Simulation summary

| Formula | Space group | Functional | Result |
|---|---|---|---|
| Sr2Sn(OH)8 | P21/c | r²SCAN | r2SCAN gap without the coupling 4.63 eV |
| YCo2Al | Pmma | r²SCAN | interband ε2 (0.5 eV) 61; interband ε2 (0.75 eV) 60; interband ε2 (1 eV) 36; interband ε2 (1.25 eV) 27; interband ε2 (1.5 eV) 22; interband ε2 (2 eV) 21 |
| Y5ScAg6 | Cmmm | r²SCAN | volume 23 Å³ per atom |
| ZrTa2Ga2 | P4/mbm | r²SCAN | energy of formation -0.4 eV per atom |